DFT results

Within HSE06, CaNiF4 in I4/mcm is found to have a maximum absolute site-projected moment within Ni spheres of 1.74 μ_B.
ScV2O4 in I41/amd, #141 was studied in HSE06, where its maximum absolute site-projected moment within V spheres equals 1.85 μ_B.
Rb2TlCrBr6 in P21/c, #14 was studied in HSE06, where its maximum absolute site-projected moment within Cr spheres equals 2.96 μ_B.
Within HSE06, C15H13NiS4 in P-1, #2 is found to have a maximum absolute site-projected moment within Ni spheres of 0.61 μ_B.